Simulation summary

Na₄Ag₂SbBi (space group Amm2, no. 38) by r2SCAN → average volume per atom 26.8 Å^3/atom
HfZrTiN₃ (space group P6̄m2, no. 187) by HSE06 → N(E) within ~0.4 eV of EF 0.210 states/eV per atom
Co₂Ge₃O₈ (space group C2/m, no. 12) by HISS → highest spin moment of any atom 2.679 μ_B
ordered PbSe₀.₇₅Te₀.₂₅(110) slab (space group P4/mmm, no. 123), slab thickness = 12.4 Å by r2SCAN → calculated smallest direct gap 1.136 eV
La₂Zn₂CdGa₂ (space group C2/m, no. 12) by BEEF-vdW (remark: doubtful: it includes the strain energy of another functional's geometry) → ΔHf -0.46 eV per atom
SrRuIrO6 (space group P312), neutral Kr interstitial, 27-atom cell, from the pure elements by HSE06 (remark: doubtful: it includes the strain energy of another functional's geometry) → E_form 4.90 eV
Sc₂HfIn (space group P4/mmm, no. 123) by PBEsol → Debye temperature derived from elastic moduli 301.1 K
CsMo₃S₃(0001) slab (space group P6₃/m, no. 176), slab thickness = 8.8 Å by LDA → electron affinity (EA) 3.97 eV
ordered Ba₀.₅Sr₀.₅MgBi₂ (space group I4mm, no. 107) by PBEsol → calculated VBM–CBM gap 0.00 eV
Ag4Sn (space group I4/m), (101) surface, 7.1 Å film by LDA → E_vac − EF 4.73 eV
NbIrCuAl(110) slab (space group F4̄3m, no. 216), slab thickness = 4.3 Å by HSE06 → E_vac − EF 4.58 eV
Y5P4S (space group I4/m), (100) surface, 8.8 Å film by HISS → calculated VBM–CBM gap 0.00 eV